Simulation summary

formula & case & theory & remark & A_iso(⁶⁹Ga) [MHz] & b(⁶⁹Ga) (axial hf term, A∥ = a + 2b) [MHz] \\
\hline
gallium(III) nitride (GaN) & F–vacancy defect pair (F_N–Va_Ga), charge +1, spin 1, about Cs symmetry, nucleus: Ga with 4 N at 1.88 to 1.99 Å, 3.29 Å from the atom with the most spin, mean of 2 alike & PBEsol on HSE06 geometries & the ground state is unsure; the isotropic part lacks core polarization & -18.7 & 0.67 \\